Simulation summary

[r²SCAN+rVV10] (SF3)(BF4) in P3: formation energy from the elements = -2.37 eV atom⁻¹ [experimental value: (SF3)(BF4) (phase not stated): formation enthalpy -2025 kJ/mol (298 K)]
[r²SCAN+rVV10] GeSiB5 in Cm: atomic volume = 10.7 Å³ per atom
[r2SCAN meta-GGA] SrZn2Sb2 in P-3m1: magnetization M = 0.00 μ_B/atom
[a learned potential, quasi-harmonic to first order, on a structure that the potential relaxed and DFT didn't] Co2FeGe in Fm-3m: thermal expansion coefficient along the c axis at 300 K from a machine-learned potential = 9.6 ppm/K
[Boltzmann transport at a constant relaxation time (r²SCAN's bands fitted to HSE06's, with spin-orbit coupling)] Cs2NiTe2 in Pbam, temperature: 600, bands: hse06, doping: 21: Seebeck coefficient at 600 K and an electron concentration of 10²¹ cm⁻³ in the constant relaxation time approximation = -157 μV K⁻¹, conductivity mass for n-type doping of 10²¹ cm⁻³ at 600 K = 1.20 m₀, n-type Fermi surface complexity factor Nv*K* (10²¹ cm⁻³, 600 K) = 4.5, power factor S²σ at optimal electron doping at 600 K for a relaxation time of 10 fs = 58.9 μW/(cm K²), maximum n-type power factor along the best axis at 600 K (τ = 10 fs) = 173.5 μW/(cm K²), thermoelectric power factor (PF) anisotropy ratio, best/worst axis, with electron doping optimized for the best axis (T = 600 K) = 141.7
[HSEsol, of the electrons alone, at long wavelengths] CsHgScSe3 in Cmcm: linear birefringence = 0.546, refractive index n = 2.453
[r2SCAN meta-GGA] Ni2Ga2Al in P-3m1: magnetization M = 0.00 μ_B/atom
[r2SCAN meta-GGA] TiMo2C3 in R-3m: magnetization M = 0.00 μ_B/atom
[r²SCAN+rVV10] PbIn2O4 in Pnma: formation energy from the elements = -1.69 eV atom⁻¹
[r2SCAN meta-GGA] YTi3B8 in P6/mmm: ρ = 4.74 g/cm3, signed distance to the hull of all other phases (positive above) = 19 meV atom⁻¹, E_coh per atom = 6.60 eV atom⁻¹, electronic density of states at the Fermi level N(EF) = 0.17 per eV per atom
[r²SCAN+rVV10] Sr5Sb2O2 in Ima2, (100) surface: ionisation energy = 2.28 eV
[r²SCAN+rVV10] KZnInAs2 in Pnma, (100) surface: surface energy = 0.56 J/m2
[r2SCAN meta-GGA] ordered HgTa0.5Nb0.5O3 in Ima2: formation energy from the elements = -2.21 eV atom⁻¹
[r²SCAN+rVV10] AgAuO3 in C2: atomic volume = 12.7 Å³ per atom
[r2SCAN meta-GGA] Sc5ZrN4 in C2/m: atomic volume = 14.1 Å³ per atom
[Boltzmann equation in PET-MAD, on a structure that the potential relaxed and DFT didn't] MgSnN2 in I-42d, temperature: 300: relative coherence contribution to the lattice thermal conductivity at 300 K (BTE, machine-learned potential) = 0.37 %, Γ_4ph/Γ_total of heat-carrying modes (300 K, BTE, ML potential) = 2.5 %, MLIP-BTE mean free path Λ50 at 50% thermal conductivity accumulation at 300 K = 250.6 nm, phonon thermal conductivity along a at 300 K from the BTE with MLIP force constants = 47.09 W/m·K, bb component of the lattice thermal conductivity tensor at 300 K (BTE with MLIP force constants) = 47.09 W/m·K, c-axis κ_lat at 300 K from Boltzmann transport with a machine-learned force field = 53.17 W/m·K
[r2SCAN meta-GGA] LiZrSe2 in I41/amd: formation energy from the elements = -1.50 eV atom⁻¹
[r2SCAN meta-GGA] LaSiTe3 in R-3, (0001) surface: ionisation energy = 6.19 eV
[r²SCAN+rVV10] ordered Cs0.5K0.5I in P4/mmm: formation energy from the elements = -1.72 eV atom⁻¹
[HSE06, on the structure from r²SCAN+rVV10] RhPS in Pca21: HSE06 electronic dielectric constant = 13.44
[strained cells' levels (r²SCAN, without spin-orbit coupling)] SrPt4As6 in C2/c: deformation potential constant E1 for electrons = 1.9 eV
[ensemble Monte Carlo (on r²SCAN's valleys corrected by HSE06)] LaCuOS in P4/nmm, bands: hse06, direction: fastest, kelvin: 300, field: 100, length: 50: mean electron velocity over the first 50 nm of travel (E = 100 kV/cm) = 0.55 10⁷ cm/s, electron mobility parallel to the electric field (Monte Carlo) = 70 cm²/Vs
[r2SCAN meta-GGA] TaSiN3 in C2/m: atomic volume = 10.8 Å³ per atom
[r2SCAN meta-GGA] WN2 in P-6m2, temperature: 300: lattice thermal conductivity along [001] at 300 K obtained by solving the BTE with r2SCAN force constants = 308.78 W/m·K
[r²SCAN+rVV10] CuHg2GaTe4 in P-42m: formation energy from the elements = -0.23 eV atom⁻¹
[HSE06+D3] CuAlGe2P4 in I-42m: static dielectric constant κ = 11.9
[r2SCAN meta-GGA] ZrNbN in P4/nmm: atomic volume = 14.2 Å³ per atom
[Meep, on r²SCAN] WAlB MAB phase: wire-grid polarisation extinction ratio for 365 nm light = 59.4 dB, TM transmittance of the wire-grid polarizer at 365 nm = 57 %
[r2SCAN meta-GGA] GdSbSiO6 in P312: modulus of elasticity in shear = 86 GPa, elastic modulus (E) = 222 GPa
[r²SCAN+rVV10] LiBe2GaSe4 in I-42m: K0 = 62 GPa
[r²SCAN, for the best-conducting or the mean polarisation] Ba2C6F3 in P-3m1: lowest plasmon excitation energy (polarization-averaged or polarized along the best-conducting direction) = 2.38 eV
[optB86b-vdW] half-Heusler TiIrSb in F-43m: ρ = 10.38 g/cm3, signed distance to the hull of all other phases (positive above) = -132 meV atom⁻¹